Calculated properties

PET-OMAD-S (machine-learned potential) predicts that IrRu (Pmma, No. 51) has an atomic volume of 13.7 Å^3/atom.
r2SCAN+SOC gives LaOsSi3 (Fmm2) an atomic volume of 18.4 Å^3/atom.
PET-OMat-S (machine-learned potential) gives Mg$_3$ZnO$_4$ (P3m1, No. 156) (biaxial ε$_∥$ = +1.5%, (0001) plane) an atomic volume of 12.5 Å^3/atom.
r2SCAN gives InSn (P4/mmm) an atomic volume of 26.9 Å^3/atom.